Computed values

We ran HSE06 hybrid DFT on a nitrogen-site vacancy adjacent to an yttrium dopant on an aluminum site (VN–YAl) in aluminium nitride (AlN) (charge 0, spin 1/2, about Cs symmetry, nucleus: Y with 4 N at 2.16 to 2.85 Å, part of the defect and with the most spin) (remark: hardly checked against measurements for such a metal; the orbital term is left out, and may be large; the isotropic part lacks core polarization) and found that its ⁸⁹Y isotropic hyperfine coupling constant is -6.24 MHz and its ⁸⁹Y uniaxial hyperfine constant (A∥ − a_iso)/2 is -6.52 MHz.
When an O atom (bonded to 2 In, 1 Ga and 1 Zn; 2.15 Å from the defect) at an O vacancy (charge 0; the missing O was bonded to 1 In, 1 Ga and 1 Zn; nearest metals Zn at 2.1 Å, In at 2.3 Å, Ga at 2.5 Å, Ga at 2.6 Å and Zn at 3.2 Å) in amorphous phase of In-Ga-Zn-O with 3:2:1 cation stoichiometry is calculated with r2SCAN meta-GGA (remark: not checked against measurements; a learned potential made the glass; with the core hole its sign may differ), the O 1s binding energy shift without final-state effects, relative to the O average in the defect-free film is 0.34 eV and the O 1s BE shift (initial state only, same atom, defective minus pristine) is 0.45 eV.
We ran rev-vdW-DF2 on an ordered monolayer of the carboxylic acid C7H5F9O2 (R-COOH → RCOO* + ½ H2, R = 1H,1H,2H,2H-perfluorohexyl) on pristine W(110) (3.54 molecules/nm², 1 per cell) (remark: this kind of calculation missed its lab check; such changes were mostly too negative; a carboxylate has bent over, and binds through its carbon too) and found that its ΔWF upon coating is 0.79 eV.
When O-site F in amorphous In-Ga mixed oxide ([In]:[Ga] = 1:1) (first shell of the O site before the defect is introduced: Ga at 2.02 Å, In at 2.09, 2.17 and 2.33 Å) is calculated with r2SCAN meta-GGA (remark: a learned potential made the glass; not checked against measurements; one site in one model), the Fermi level, counted upwards from the conduction band minimum, at which the ion takes two electrons and parts into a neutral O vacancy and a distant ion (charge +1) is 0.37 eV.
We ran r²SCAN molecular dynamics on one impact of a neutral 25 eV Ar atom on unterminated amorphous Al2O3 (perpendicular incidence, impact site 0.1 Å from the centre of the largest hollow among the top atoms, path missing O (1.6 Å below the top) by 0.60 Å and Al (1.7 Å below the top) by 1.78 Å, slab temperature 0 K, depth origin at the host's highest atom, increasing downward) (remark: the total energy wasn't well conserved; one trajectory, not a mean; a learned potential made the glass) and found that its potential energy gained by the system at time 45.1 fs is 13.80 eV, its potential energy gained by the system at time 86.9 fs is 14.35 eV, its potential energy gained by the system at time 137.7 fs is 13.43 eV, its potential energy gained by the system at time 173.8 fs is 10.22 eV, its potential energy gained by the system at time 189.9 fs is 9.42 eV and its potential energy gained by the system at time 221.6 fs is 9.42 eV.
When acid hydrolysis of the Ge–O bond in the GeO2 cluster model Ge(OH)3-OGe(OH)3 by aqueous H3O⁺ (4 additional explicit water molecules, 1 M etchant, associative mechanism) is calculated with PBE0-D3(BJ)/SMD//B3LYP-D4 (remark: this method missed its lab check; the change with temperature is unreliable; probably too high, as the hydronium must stay beside the bond), the log10(k_Eyring/s⁻¹) per bond at 80 °C with 1 mol/L etchant is 4.3 and the log10(k_Eyring/s⁻¹) per bond at 160 °C with 1 mol/L etchant is 3.7.
We ran harmonic transition-state theory on r²SCAN+rVV10//rev-vdW-DF2 on the elementary step CH2CH(CH2)O* + * → CH2CH(CH)O* + H* on Rh(100) (remark: the same calculation in rev-vdW-DF2 missed its lab check on barriers) and found that its 200 °C forward rate constant, log10(k/s⁻¹) is 7.4, its 300 °C forward rate constant, log10(k/s⁻¹) is 8.4, its 400 °C forward rate constant, log10(k/s⁻¹) is 9.1 and its log10 k_b (s⁻¹ per site, unit coverages) at 300 °C is 7.5.
We ran r²SCAN ΔSCF on a Ga atom (neighbours O at 1.86, 1.89, 1.91, 2.03 and 2.08 Å; nearest metal Ga at 3.03 Å; 2.99 Å from the defect) at an O vacancy (charge +2; the missing O was bonded to 3 Ga; nearest metals Ga at 1.9 Å, Ga at 2.2 Å, Ga at 2.8 Å, Ga at 3.0 Å and Ga at 3.3 Å) in indium gallium oxide (amorphous, 1 In per 5 Ga) (remark: not checked against measurements; a learned potential made the glass; includes a lasting rearrangement of the glass; without the cell's charged background, about 0.2 eV higher per unit of positive charge) and found that its Ga 2p core-level binding energy shift relative to the Ga average in the defect-free film is -0.78 eV.
When an ordered monolayer of the sulfonic acid C10H5F17O3S (R-SO3H → RSO3* + H*, R = 1H,1H,2H,2H-perfluorodecyl, H* on a surface anion) on bare (001)-oriented monoclinic HfO2 surface (1.9 molecules/nm², 1 per cell) is calculated with BEEF-vdW on rev-vdW-DF2 geometries (remark: this kind of calculation missed its lab check; such changes were mostly too negative; the surface may rebuild to a lower form; includes a rearrangement of the surface), the WF shift vs. uncoated substrate (flat-band vacuum-level step) is -0.25 eV.
When Al on C's site next to N on C's site in C (Fd-3m) (charge -1, spin 1/2, about Cs symmetry, nucleus: C with 4 C at 1.53 to 1.55 Å, 2.35 Å from the atom with the most spin, mean of 2 alike) is calculated with HSE06 hybrid DFT, the ¹³C hyperfine A-tensor eigenvalue closest to zero is 36.9 MHz, the principal ¹³C hyperfine coupling constant of intermediate magnitude is 37.1 MHz, the largest-magnitude principal component of the carbon-13 HFC tensor is 46.0 MHz and the core-polarization contribution to the ¹³C isotropic hyperfine coupling constant is -2.07 MHz.
When a free-standing (001) slab of monoclinic (P21/c) ZrO2 with 6 cation layers (2×1 cell, bare, doped with 1 N for O and 1 F for O per 54 Å² cell, dopants in the middle layers) is calculated with r²SCAN on r²SCAN+rVV10 geometries (remark: not checked against measurements), the N doping energy relative to HF and NH3 as reactants and H2O as product is 1.825 eV per N and the magnitude of the doping-induced change in the vacuum-level step is 0.12 eV.
When a shorted metal-insulator-metal capacitor with WSi2(110) electrodes and a wurtzite Al0.86Sc0.14N(0001) dielectric (8 cation planes thick, ordered alloy with zigzag chains of the rarer cation, tetragonal WSi2 strained to fit the film, abrupt single-domain model) is calculated with PBEsol on r²SCAN+rVV10 geometries (remark: the same calculation in r2SCAN+rVV10 missed its lab check; the electrode is strained by up to 7.7%; an electrode reconstructed; includes any change in the interface's bonding), the change in electron barrier height on polarisation reversal (pointing away from the electrode minus towards it) is -0.39 eV.
When a ferroelectric o-phase (Pca21) Hf0.5Zr0.5O2 (001) layer between two grounded W (110) contacts (8 cation planes thick, ordered alloy, bcc W strained to fit the film, abrupt single-domain model, polarization counted from cubic fluorite, with V in place of all the outermost cations and 1/2 O added for each outermost cation at its top interface) is calculated with RPBE on r²SCAN+rVV10 geometries (remark: not checked against measurements; an energy is sensitive to spin), the energy difference between polarization states (up minus down) is -0.33 J/m^2.
When an In atom (bonded to 6 O at 2.09 to 2.59 Å) in indium zinc oxide (amorphous, 1 In per 1 Zn) (melt-quench model no. 5, without defects) is calculated with LAK on r²SCAN geometries (remark: such values missed their lab check, which had only other elements; a learned potential made the glass), the ¹¹⁵In NQCC (C_Q) is -237 MHz.
We ran HSE06 on r²SCAN+rVV10 geometries on polar orthorhombic (Pca21) Hf0.5Zr0.5O2 with Ce on 12.5% of the cation sites ((001) film, in-plane biaxial strain 0%, a single quasi-random Hf14Zr14Ce4O64 configuration, best (lowest) unconstrained path found for reversing P in 32 f.u.) (remark: not checked against measurements) and found that its transition-state energy for polarization switching, relative to the initial polar state is 38.7 meV per formula unit.
We ran r2SCAN meta-GGA on an O atom (bonded to 3 In; 2.39 Å from the defect) at interstitial H (charge -1; as H on metal; nearest metals Zn at 1.9 Å, In at 1.9 Å, In at 2.1 Å, In at 3.1 Å and In at 3.2 Å) in amorphous phase of In-Ga-Zn-O with 3:1:1 cation stoichiometry (remark: not checked against measurements; a learned potential made the glass; usually not the lowest form at this charge; includes a lasting rearrangement of the glass; without the cell's charged background, about 0.2 eV higher per unit of positive charge; with the core hole its sign may differ) and found that its O 1s binding energy shift without final-state effects, relative to the O average in the defect-free film is -0.28 eV and its O 1s BE shift (initial state only, same atom, defective minus pristine) is -0.14 eV.
When bare buckled-dimer Si(100), p(2×2) cell, following sulfur adsorption to 10.2 × 10¹⁴ cm⁻² (1.18 nm^2 surface supercell) is calculated with r²SCAN+rVV10 (remark: a rebuilt layer, which a real surface needn't reach; from a provisional projection), the mean ICOHP per S–Si bond, added S with 2 Si neighbours is -6.48 eV and the avg. S-Si bond order from ICOBI, added S on 2 Si is 0.92.
When a fluorine dopant on an oxygen site adjacent to an aluminum dopant on an yttrium site (FO–AlY) in cubic yttrium sesquioxide (Ia-3, #206) (charge -1, C1 symmetry, local vibrational mode: the 2nd highest of 2) is calculated with HSE06 at r²SCAN's lattice (remark: its lab check passed, but had no case like this; the structure may be metastable in r2SCAN; may lie within the host's longitudinal optical band), the harmonic wavenumber ν̃ is 648 cm⁻¹.
When orthorhombic palladium monosilicide (PdSi) (Pnma, #62) (MnP-type, b < a < c, uniaxial tension along [001], all other stress components relaxed) is calculated with r2SCAN meta-GGA, the elastic strain energy per atom under a tensile strain of 1% is 0.6 meV per atom, the elastic strain energy per atom under a tensile strain of 2.5% is 3.8 meV per atom, the elastic strain energy per atom under a tensile strain of 5% is 13.6 meV per atom, the elastic strain energy per atom under a tensile strain of 7.5% is 28.7 meV per atom, the elastic strain energy per atom under a tensile strain of 10% is 48.5 meV per atom and the elastic strain energy per atom under a tensile strain of 12.5% is 71.2 meV per atom.
We ran DD-RSH-CAM on a niobium dopant on a silicon site (NbSi) in zircon-type hafnium(IV) silicate (remark: less sure for a partly filled d or f shell; this method missed its lab check) and found that its donor level (0/+) above E_v is 5.72 eV, its donor ionization energy (0/+) is 3.17 eV, its acceptor ionization energy (−/0) is 6.71 eV, its acceptor level (−/0) below E_c is 2.18 eV, its transition level (4−/−) above E_v is 7.78 eV and its transition level (4−/−) below E_c is 1.12 eV.
We ran ωB97M-V//ωB97X-D3(BJ) on an intermediate of the gas-phase ligand exchange MoOCl3 + Zn(C2H5)2 → MoO(C2H5)Cl2 + Zn(C2H5)Cl (doublet, with both the old and the new bonds, off the path) (remark: not checked against measurements) and found that its enthalpy change from the free reactants at 298 K is -68.1 kJ/mol.
We ran HISS on O-site F in amorphous Ga-Zn mixed oxide ([Ga]:[Zn] = 1:1) (remark: a learned potential made the glass; not checked against measurements) and found that its standard deviation σ of the site-resolved reaction energies for filling oxygen vacancies of charge 0 from ½F2 to give defects of charge +1 with the Fermi level at the bottom of the conduction band is 0.41 eV and its standard deviation σ of the site-resolved reaction energies for filling oxygen vacancies of charge +2 from ½F2 to give defects of charge +1 with the Fermi level at the bottom of the conduction band is 0.60 eV.
We ran HISS on an O vacancy with added N near the interface of amorphous HfO2 on monolayer WS2 (1.1 angstroms inside the HfO2 (amorphous) from interface 1) (remark: one site in one model; shallow levels aren't counted; the defect moves or rebonds away from this site; a more oxidized form may be more stable) and found that its energetically favored charge state with E_F at the top of the valence band of monolayer WS2 is 3 e and its net charge of the most stable defect state when the Fermi level is aligned with the CBM of the WS2 monolayer is -1 e.
When RbNbO3 with the perovskite structure (stress-free, space group Amm2, pseudocubic axes a ≤ b ≤ c) is calculated with DFT-LDA (remark: not checked against measurements; the perovskite cell is probably only metastable; the soft mode is very sensitive to the pseudopotentials; the structure is a saddle, not a minimum), the ionic dipole moment per unit volume from formal charges is 24.1 μC/cm².